HfAs₂O₇ in P2₁, #4 | r2SCAN meta-GGA | E_form -2.07 eV/atom